## L12 PtNi3 (space group Pm-3m)
PBE results
density of states at the Fermi level: 1.706 states/eV per atom
mean Fermi velocity: 2.187 10⁵ m/s
spin polarisation near the Fermi level: -75.16 %
largest spin moment on one atom: 0.736 μB